DFT results

When dissociation of adsorbed Si<sub>2</sub>H<sub>6</sub> into 2 adsorbed SiH<sub>3</sub> on the Si-terminated NiSi<sub>2</sub>(111) surface precovered with 15.6 Ni per nm² (supercell area of 1.15 nm²) is calculated with harmonic transition-state theory on optB88-vdW//rev-vdW-DF2 (remark: the same calculation in rev-vdW-DF2 missed its lab check on clean surfaces' barriers; the surface itself rearranges; an adsorbate has partly split), the log10 of the forward rate constant in s⁻¹ (200 °C) is 9.2, the log10 of the forward rate constant in s⁻¹ (300 °C) is 10.0 and the log10 of the forward rate constant in s⁻¹ (400 °C) is 10.5.

We ran rev-vdW-DF2 on the band of the antisymmetric deformation of CH3 bonded to Si (6 modes per cell) at the reacting site before the step O-SiMe3* + Si2Cl6 → O-Si(SiCl3)Cl2* + SiMe3Cl (earlier: SiMe3(NMe2) binds at O-H and loses NMe2 as HNMe2; SiCl3 = trichlorosilyl) on α-cristobalite SiO2(101) with 4.9 single silanols per nm² (1.6 nm² cell) (remark: such values missed their lab check in r2SCAN+rVV10) and found that its harmonic wavenumber (intensity-weighted mean) is 1414 cm-1.

We ran DD-PBE0 on H interstitial in amorphous In-Ti-O (In:Ti = 5:1) (155-atom cell, configuration 6, Fermi energy at the conduction band edge, ½H<sub>2</sub> reference) (remark: a learned potential made the glass; not checked against measurements; includes a lasting rearrangement of the glass) and found that its formation energy at the most stable site (charge -1, as a hydroxyl beside two trapped electrons) is -0.45 eV.

We ran HSE06 on tungsten replacing silicon in beta-SiC (M<sub>tot</sub> = 1 μ_B at q = +1, M<sub>tot</sub> = 2 μ_B at q = 0) and found that its mass-weighted displacement ΔQ between the charge states (+1/0) is 0.58 amu^½ Å and its largest displacement of an atom between the charge states (+1/0) is 0.05 Å.

When an In atom (bonded to 6 O at 2.08 to 2.65 Å) in a-InGaZnO (In:Ga:Zn = 3:2:1) (sample 6, generated by quenching, no defect introduced) is calculated with r²SCAN (remark: such values missed their lab check, which had only other elements; a learned potential made the glass; the sign means little, as η is near 1), the quadrupole coupling C_Q of ¹¹⁵In is 140 MHz and the field-gradient asymmetry η is 0.90.

When the band of the O-H stretch of hydrogen-bonded OH bonded to two Al (the higher in wavenumber of 2 such; one mode per cell) at the reacting site after the step O-SiMe3* + ZnEt2 → O-ZnEt* + SiMe3Et (earlier: SiMe3(NMe2) binds at O-H and loses NMe2 as HNMe2) on α-Al<sub>2</sub>O<sub>3</sub>(0001) (hydroxylated, bridging OH: 15.3 nm⁻²) (1.4 nm² surface cell) is calculated with rev-vdW-DF2 (remark: such values missed their lab check in r2SCAN+rVV10; the product may have lower forms), the harmonic wavenumber is 3598 cm-1.

We ran TASK on a Si vacancy with added 4 H near the interface of Si<sub>4</sub>O<sub>5</sub>N<sub>2</sub> on Si(001) (located in Si, interface 1 at a distance of 1.0 Å) (remark: one site in one model; one charge is only metastable; the defect moves or rebonds away from this site; the same calculation in HSE06 missed its lab check) and found that its transition level above valence band of Si (+1/0) is -1.57 eV.

When Hf transport along the coincidence interface of Rh(111) with SiO<sub>2</sub>(0001) (α-quartz, O-terminated) (13:4 heterointerface supercell, azimuthal angle 13.9°, misfit strain of -1.5% and -1.5% accommodated in SiO<sub>2</sub>) is calculated with PBEsol (remark: the same calculation in r2SCAN missed its lab check; an idealized interface; metastable, as the host can rebuild around the defect), the activation energy including any defect formation (along [-101]) is 2.33 eV, the activation energy including any defect formation (along [1-21]) is 2.33 eV, the activation energy in the easiest direction minus the bulk's is -1.54 eV and the activation energy in the easiest direction minus the bulk's, plus the segregation energy is -3.94 eV.

We ran r²SCAN on layered hexagonal (held flat) AlN with O on 6.25% of the anion sites and compensating vacancies on 2.08% of the cation sites (clamped to the wurtzite phase's (0001) plane at +3% biaxial strain, Al47N45O3 cell) (remark: not checked against measurements) and found that its energy relative to the wurtzite film is 202.5 meV per formula unit.

We ran transition-state theory with Eckart tunneling on r2SCAN-D4//ωB97X-D3(BJ) on the gas-phase protolysis Ni(CH2CHCH2)Cp + HN(CH3)2 → Ni(N(CH3)2)Cp + CH3CHCH2 (remark: the same calculation in ωB97M-V missed its lab check on rates; needs a change of spin, so may be far slower) and found that its log10 of the rate constant in cm³ molecule⁻¹ s⁻¹ (100 °C, triplet path, high-pressure limit) is -26.5, its log10 of the rate constant in cm³ molecule⁻¹ s⁻¹ (200 °C, triplet path, high-pressure limit) is -23.8, its log10 of the rate constant in cm³ molecule⁻¹ s⁻¹ (300 °C, triplet path, high-pressure limit) is -22.0 and its log10 of the rate constant in cm³ molecule⁻¹ s⁻¹ (400 °C, triplet path, high-pressure limit) is -20.7.

When the reaction Ga(CH3)3(g) → Ga(CH3)2* + CH3* (dissociative adsorption; Ga(CH3)2 goes to the P atom and CH3 to the In atom) at two top atoms that face each other across a trough (bare In and bare P) on clean InP(110) (1.47 nm² cell) is calculated with HSE06-D3(BJ)//r2SCAN+rVV10 (remark: its k-points omit Γ, so the gap may be too wide), the calculated gap of the thin slab with its surface states (before the step) is 2.37 eV, the highest occupied level of the slab (before the step, relative to vacuum) is -5.83 eV, the lowest unoccupied level of the slab (before the step, relative to vacuum) is -3.46 eV, the calculated gap of the thin slab with its surface states (at the transition state) is 2.39 eV and the calculated gap of the thin slab with its surface states (with the products adsorbed) is 2.36 eV.

We ran transition-state theory on RPBE//r2SCAN+rVV10 on the reaction SiH3* → SiH2* + H* (decomposition of an adsorbed fragment; the group's H moves to a surface N atom that is two bonds from its site, and its Si atom bonds to a surface In atom that is three or more bonds from its site) at two bonded surface atoms (In-H and N-SiH3) on otherwise clean InN(10-10) (1.61 nm² cell) (remark: r2SCAN+rVV10 missed its lab check on barriers) and found that its log10 of the rate constant of crossing the barrier in s⁻¹ (400 °C) is 5.0, its log10 of the rate constant of crossing the barrier in s⁻¹ (550 °C) is 6.4 and its log10 of the rate constant of crossing the barrier in s⁻¹ (700 °C) is 7.4.